Calculated properties

Q: What does ωB97M-V/SMD//B3LYP-D4 give for the aqueous oxidation of the Ge-H bond of Ge(GeH3)3-H (a cluster model of germanium) by H2O2 with F⁻ (microsolvated by 3 additional waters, 1 M etchant with its components preassociated, oxidation in a single step) (remark: this method missed its lab check)?
A: The ΔG of the reactant complex vs. separated reactants (25 °C) is 17.5 kJ mol⁻¹ and the ΔG of the product complex vs. separated reactants (25 °C) is -330.7 kJ mol⁻¹.

Task: estimate the PBEsol on r2SCAN+rVV10 geometries result for ferroelectric orthorhombic (Pca2_1) Hf0.5Zr0.5O2(111) sandwiched between short-circuited Pt(111) electrodes (6 cation planes thick, ordered alloy, fcc Pt strained to fit the film, abrupt single-domain model, polarization counted from cubic fluorite, with 1/2 O removed for each outermost cation at its top interface, polarized away from the top interface) (remark: not checked against measurements; an electrode reconstructed in the reference capacitor).
Answer: electron barrier shift ΔΦe at the upper interface (nonstoichiometric minus stoichiometric) -0.26 eV

Task: estimate the HISS result for Sb on Al's site in rhombohedral LaAlO3 (R-3c) (net spin 0 μB at charge +2 and 1 μB at charge +1) (remark: one charge is never the lowest (negative U); such values missed their lab check).
Answer: vertical electron photoionization energy of the defect in charge state +1 2.15 eV and vertical emission energy for radiative hole capture at charge state +1 4.01 eV

Q: What does r2SCAN give for cleavage through a sheet of Cu on Ru sites in the (0001) plane of Ru (P63/mmc) (5.26 Cu per nm² or 1 per 3 primitive cells of the plane, neutral cell, cut between atomic planes 2.13 Å apart, with Cu on the relaxed surface after cleaving)?
A: The WF (of the face with Cu) is 4.88 eV.

Q: What does r2SCAN ΔSCF on r2SCAN+rVV10 geometries give for a C atom (bonded to 2 H, C and Ga; C-C 1.52 Å, C-Ga 2.07 Å) of intact adsorbed GaEt3 on bare Ge(100), with buckled dimers (p(2×2)) (coverage 0.78 per nm²) (remark: not checked against measurements; at best metastable, as a reacted form is lower)?
A: The core-level C 1s binding-energy shift relative to C bonded to 2 H, C and Ga in gaseous GaEt3 is -1.31 eV, the ΔBE_initial(C 1s) vs C bonded to 2 H, C and Ga in gas-phase GaEt3 is 1.05 eV and the final-state (screening) part of the C 1s shift (relative to C bonded to 2 H, C and Ga in gaseous GaEt3) is -2.36 eV.

Q: What does transition-state theory on PBEsol give for a single Co adatom on Al(111) with Si in a quarter of its top layer (remark: not checked against measurements; the adatom is metastable, as it's lower once it enters or rearranges the surface; it's partly embedded in the top layer; the added element's arrangement is assumed; the prefactor is assumed, and may be tenfold off)?
A: The per-path rate constant for hopping in the lowest-barrier direction at 25 °C is 2.5e-11 s⁻¹, the per-path rate constant for hopping in the lowest-barrier direction at 100 °C is 1.6e-06 s⁻¹, the per-path rate constant for hopping in the lowest-barrier direction at 250 °C is 0.51 s⁻¹ and the per-path rate constant for hopping in the lowest-barrier direction at 400 °C is 610 s⁻¹.

Q: What does r2SCAN on HSE06 geometries give for Ga on Ge's site next to Si on Ge's site in rutile GeO2 (P42/mnm) (charge +1, spin 1, about Cs symmetry, nucleus: O with 2 Ge at 1.86 to 1.87 Å and 1 Ga at 1.93 Å, 2.7 Å from the atom with the most spin, mean of 2 alike) (remark: in a test radical the isotropic part was over 25% off the all-electron value)?
A: The isotropic hyperfine parameter a for ¹⁷O is -1.43 MHz and the anisotropic part b of the ¹⁷O hyperfine interaction (A∥ = a_iso + 2b) is -2.91 MHz.

Q: What does HSE06-D3(BJ)//r2SCAN+rVV10 with a ωB97M-V cluster correction give for the etch step (*Ge)2(*SiH)Ge• + ClF3(g) → (*Ge)2(*SiH)GeF + ClF2(g) (the dangling bond taking F from ClF3) on H/Si0.5Ge0.5(100)-(2×1) at a coverage of one H on each dimer atom (computational cell spanning 1.22 nm² in the surface plane) (remark: r2SCAN+rVV10 missed its lab check on barriers; a structure isn't fully relaxed; no saddle was found; one random arrangement of the alloy; other bonds change too; semilocal DFT tends to lower or remove radicals' barriers)?
A: The max(E_later − E_earlier) over all pairs of states on the reaction pathway, desorption included is 2.80 eV.

Q: What does r2SCAN give for a free-standing (11-20) slab, 2.94 nm thick, of tantalum nitride (P-6m2) (20-layer slab at 300 K, current in the [1-100] direction) (remark: not checked against measurements; magnetic here, unlike the bulk, perhaps spuriously)?
A: The ballistic electrical conductance per unit width with a rigid -0.2 eV shift of the Fermi level is 4.76 G₀/nm, the ballistic electrical conductance per unit width with a rigid -0.1 eV shift of the Fermi level is 3.87 G₀/nm, the ballistic electrical conductance per unit width with a rigid +0.1 eV shift of the Fermi level is 2.86 G₀/nm and the ballistic electrical conductance per unit width with a rigid +0.2 eV shift of the Fermi level is 2.99 G₀/nm.

Q: What does optB88-vdW//rev-vdW-DF2 give for the elementary step HCHO* + * → HCO* + H* on Ni2Al3(10-11) with Al termination (remark: the same calculation in rev-vdW-DF2 missed its lab check; the barrier may be too low, as DFT didn't follow the whole path)?
A: The intrinsic activation energy of the surface step, from the adsorbed reactant is 0.88 eV and the saddle-point energy with respect to the gaseous reactant is -1.81 eV.

Q: What does PBEsol ΔSCF on HSE06 geometries give for a Hf atom (bonded to 6 O at 2.06 to 2.30 Å and 1 Hf at 3.82 Å; 2.0 Å from the defect's centre; 2.2 Å into the amorphous HfO2 from the SiO2/HfO2 interface nearest the channel's upper face) at an O vacancy (charge 0; 1.1 Å into the amorphous HfO2 from the SiO2/HfO2 interface nearest the channel's upper face) in a stack of HfO2-on-SiO2 dielectric stack on the (001) surface of silicon (remark: atoms' shifts narrowly missed their lab check; one small model of the interface; a final state kept from drawing electrons into an empty level; the frozen core made Hf's shifts 21% too large in test molecules)?
A: The core-level shift (CLS) of Hf 4f from its mean binding energy inside the pristine (defect-free) amorphous HfO2 is -0.58 eV, the initial-state contribution to the Hf 4f core-level shift relative to the mean line position inside defect-free amorphous HfO2 is -0.22 eV and the Hf 4f binding energy shift arising from final-state effects, relative to the average line inside the amorphous HfO2 in the absence of the defect is -0.36 eV.

Q: What does r2SCAN+rVV10 give for the reaction Si-H* + Si2Cl6 → Si-Si(SiCl3)Cl2* + HCl (ligand exchange on a hydrogen-ended surface; SiCl3 = trichlorosilyl) on H-passivated Si(110) with a single H on every outermost Si atom (calculated in a cell of 1.25 square nanometers)?
A: The TS bond length of the new H-Cl bond is 1.73 Å, the dTS(Si-Si) for the new bond is 2.66 Å, the saddle-point distance R(Si···H) of the bond broken in the reaction is 1.81 Å, the saddle-point distance R(Si···Cl) of the bond broken in the reaction is 2.60 Å and the TS imaginary frequency (lower bound) is 709 cm-1.

Task: estimate the LDA result for the intermediate state of parallel-stacked bilayer GaSe midway between the AbbA BccB and AbbA CaaC configurations (εxx = εyy = +4%, atomic planes listed from the bottom, A/B/C for anions and a/b/c for cations) (remark: not checked against measurements).
Answer: ΔE vs. AbbA BccB stacking 20.15 meV per unit cell and vertical separation between the closest atomic planes of neighboring layers 3.152 Å

Task: estimate the optB88-vdW//rev-vdW-DF2 result for the reaction chd* → cyclo[CH2CHCHCHCHCH]* + H* on Rh(111) precovered with 1.9 (EtCp) per nm² (1.57 nm² cell, chd: 1,3-cyclohexadiene) (remark: the same calculation in rev-vdW-DF2 missed its lab check on clean surfaces' barriers; any barrier to entering the layer is left out).
Answer: saddle-point energy with respect to the gaseous reactant -1.57 eV

Q: What does binary-encounter-Bethe (BEB) theory on G0W0 levels//ωB97X-D3(BJ) give for gaseous Co(CO)4 (name: tetracarbonylcobalt) (remark: not checked against measurements)?
A: The total EI cross section (8 eV) is 0.00502 Å², the total EI cross section (10 eV) is 0.319 Å², the total EI cross section (12 eV) is 0.817 Å², the total EI cross section (15 eV) is 1.49 Å², the total EI cross section (20 eV) is 3.89 Å² and the total EI cross section (30 eV) is 8.60 Å².

Q: What does PBEsol give for ruthenium monosilicide (Pm-3m) (stretched along [210], otherwise unconstrained)?
A: The true tensile stress at 1% strain is 2.90 GPa, the true tensile stress at 2.5% strain is 7.37 GPa and the true tensile stress at 5% strain is 14.4 GPa.

Task: estimate the HISS + one-dimensional multiphonon theory with HSE06 coupling result for oxygen-site selenium (Se(O)) in monoclinic zirconia (P21/c) (O site, CN = 3 (Zr), d_avg = 2.09 Å, M = 0 μB (q = +2), 1 μB (q = +1), metastable at q = +2) (remark: it has rearranged away from the named sites; one charge is never the lowest (negative U); the host also self-traps holes; depends on where the coupling is taken; such values missed their lab check badly, and real capture can be far faster).
Answer: direct multiphonon-emission cross section for valence-band hole capture at 300 K, q = +1 1.3e-19 cm²

Q: What does rev-vdW-DF2 give for the band of the antisymmetric Si-C stretch of CH3 bonded to Si (mixed with the rock of CH3 bonded to Si; 2 modes per cell) at the reacting site after the step O-H* + SiMe3(NMe2) → O-SiMe3* + HNMe2 on saturated AlN(10-10) with one Al–OH bond per topmost Al and one N–H bond per topmost N (cell covering 0.9 square nanometres) (remark: the product may have lower forms)?
A: The intensity-weighted band centre (harmonic) is 663 cm-1.

Task: estimate the rev-vdW-DF2 result for the reaction MoO2(acac)2(g) + 3 H2O(g) → Mo(s) + 7/2 C2H4(g) + 3 HCHO(g) + 3 O2(g) (acac: acetylacetonate) (remark: this method missed its lab check, putting depositions too far uphill).
Answer: electronic energy of reaction 19.53 eV, ΔrG at 200 °C, pi = 1 bar for every gas 14.71 eV, ΔrG at 300 °C, pi = 1 bar for every gas 13.84 eV and ΔrG at 400 °C, pi = 1 bar for every gas 12.98 eV

Task: estimate the r2SCAN result for cadmium-site palladium (Pd(Cd)) in zinc-blende cadmium sulfide (remark: the spin is unsure).
Answer: no. of unpaired e⁻ (charge +1) 3, no. of unpaired e⁻ (charge 0) 2, no. of unpaired e⁻ (charge -1) 1, m_loc(Pd), q = +1, PAW-sphere projection 1.16 Bohr magnetons, m_loc(Pd), q = 0, PAW-sphere projection 1.00 Bohr magnetons and m_loc(Pd), q = -1, PAW-sphere projection 0.63 Bohr magnetons

Task: estimate the PW6B95-D3(BJ)//ωB97X-D3(BJ) result for the gas-phase abstraction Rh(MeCp)(chd) + F → Rh(cyclo[C(CH2)CHCHCHCH])(chd) + HF (chd: 1,3-cyclohexadiene) (remark: the same calculation in ωB97M-V missed its lab check on activation energies).
Answer: activation enthalpy ΔH‡ at 298 K for the doublet pathway from isolated reactants -162.1 kJ mol⁻¹

Task: estimate the optB86b-vdW on r2SCAN geometries result for vacancy-mediated migration of gallium in niobium diboride (P6/mmm) (on the Nb sublattice, in a pair with one Nb vacancy) (remark: not checked against measurements).
Answer: Eb(solute–vacancy), with Eb > 0 for attraction 0.35 eV

Task: estimate the transition-state theory on RPBE with r2SCAN+rVV10's prefactor result for Au/Mg(0001) (single adatom, B step, triangular microfacet) (remark: the same calculation in r2SCAN+rVV10 missed its lab check on barriers; the adatom is metastable, as it's lower once it enters or rearranges the surface; the prefactor is assumed, and may be tenfold off; only a scale, as the barrier is under 3 kT).
Answer: exchange-mediated step-descent rate per path, 25 °C 1.7e+11 s⁻¹, exchange-mediated step-descent rate per path, 100 °C 2.7e+11 s⁻¹, exchange-mediated step-descent rate per path, 250 °C 4.3e+11 s⁻¹ and exchange-mediated step-descent rate per path, 400 °C 5.7e+11 s⁻¹

Q: What does r2SCAN give for a Ga atom (with a share of the trapped electrons; neighbours O at 1.83, 1.89 and 1.90 Å; nearest metal Zn at 2.58 Å; 1.59 Å from the defect) at an O vacancy (charge 0; the missing O was bonded to 1 Ga and 2 Zn; nearest metals Zn at 1.3 Å, Ga at 1.6 Å, Zn at 1.7 Å, Zn at 3.4 Å and Ga at 3.5 Å) in amorphous Ga-Zn oxide (Ga:Zn = 1:2) (remark: a learned potential made the glass)?
A: The change in s-orbital occupation in the atomic sphere relative to the same atom in the defect-free structure is 0.05.